Calculated properties

Q: What does r²SCAN give for Sn₆CuLa₂(010) surface in Amm2, orthorhombic (thickness t = 6.7 Å)?
A: The γ_surf is 0.8 J/m^2.

Q: What does GGA-PBEsol give for the (11-20) surface of hcp Au in P63/mmc (8.6 Å film) (remark: doubtful)?
A: The γ_surf is 1.1 J/m^2.
As measured, Au (Fm-3m) has a mean surface energy of 1.35 J/m² (solid-vapor).

Task: estimate the DFT-LDA result for the (100) surface of Cr8N in P42/mnm (16.5 Å film) (remark: doubtful: it includes the strain energy of another functional's geometry).
Answer: γ_surf 3.3 J/m^2

Q: What does PET-OMat-S (machine-learned potential) give for In₃AuYb₃Ge₂(101̄0) surface in P6̄2m, hexagonal (thickness t = 18.9 Å)?
A: The γ_surf is 0.7 J/m^2.

Task: estimate the DFT-LDA result for SnNiPdZr(110) surface in F4̄3m, cubic (thickness t = 6.8 Å) (remark: doubtful: it includes the strain energy of another functional's geometry).
Answer: γ_surf 1.7 J/m^2

Task: estimate the HSE result for ZnCoRuTa(110) surface in F4̄3m, cubic (thickness t = 4.2 Å) (remark: doubtful: it includes the strain energy of another functional's geometry).
Answer: γ_surf 2.6 J/m^2

Task: estimate the r²SCAN result for Li₃As(0001) surface in P6₃/mmc, hexagonal (thickness t = 7.8 Å).
Answer: γ_surf 0.5 J/m^2

Task: estimate the DFT-LDA result for the (001) surface of Sn2HgBi2 in P-1 (11.5 Å film).
Answer: γ_surf 0.6 J/m^2